DFT results

* Mg<sub>2</sub>CdZnS<sub>4</sub> in No. 156: SCAN+rVV10 hole mass (harmonic mean over directions) 0.595 m_e
* Mn<sub>5</sub>Co<sub>6</sub>Zn in No. 65: PBEsol formation energy 0.00 eV/atom
* C<sub>6</sub>N<sub>6</sub>Se<sub>3</sub> in No. 11: HSE06+D3(BJ) calculated band gap 0.93 eV
* TiVCu in No. 65: r²SCAN formation energy 0.02 eV/atom